Calculated properties

Q: What does DFT (PBEsol) give for a (010)-cut slab of Y3FeAg (about 8 Å thick (on the ordered crystal's own axes))?
A: The N(E) within ~0.2 eV of EF is 1.030 states/eV per atom.

Task: estimate the r2SCAN meta-GGA result for YSc2GaN4 [Pm].
Answer: cell parameter a 4.859 Å, lattice constant b 3.584 Å and c 6.408 Å

Q: What does r2SCAN+SOC give for the (111) face of CuSn2 [No. 225] (11.1 Å film)?
A: The workfunction is 4.24 eV.

Task: estimate the HSE06 hybrid DFT result for LiCo2IO6 [No. 146].
Answer: computed band gap 2.18 eV

Task: estimate the DFT (PBEsol) result for the point defect Zn(Fe) (site 2 of 2) in Fe4Pt5Ni [No. 123] (25% Zn).
Answer: N(E) within ~0.4 eV of EF 0.875 states/eV per atom, spin polarisation of the electronic states near the Fermi level -28.47 %, cell spin magnetic moment 10.73 μ_B and largest atomic spin magnetic moment 2.939 μ_B

Q: What does r2SCAN+D3(BJ) give for Sc5Ag4In [No. 123]?
A: The N(E) within ~0.4 eV of EF is 0.833 states/eV per atom.

Q: What does HSE06 hybrid DFT give for a (110)-cut slab of Cs2TlVF6 (about 13 Å thick, with Cl for the outermost F)?
A: The computed band gap is 2.79 eV.

Q: What does r2SCAN meta-GGA give for the (100) face of ThAu2Si2 [No. 139] (6.5 Å film)?
A: The specific surface energy is 1.24 J/m^2.

Q: What does r2SCAN meta-GGA give for the point defect Fe(Co) (site 1 of 2) in Co3NiSi8 [No. 123] (1 in 12)?
A: The ΔE_sub is 0.91 eV.

Q: What does HSE06 hybrid DFT give for the point defect v(Nb)⁰ (site 2 of 3) in Nb5W2 [No. 139] (35-atom cell, W-rich) (remark: doubtful: it includes the strain energy of another functional's geometry)?
A: The E_f is 4.34 eV.

Q: What does DFT (PBEsol) give for a neutral Y-on-Ga antisite (8-fold site) in YRh4NiGa2 [P4/mmm] (32-atom cell, from the pure elements)?
A: The E_f is 1.08 eV.

Q: What does r2SCAN+D3(BJ) give for the (100) face of Mg6AuGa [No. 139] (12.3 Å film)?
A: The N(E) within ~0.2 eV of EF is 0.333 states/eV per atom.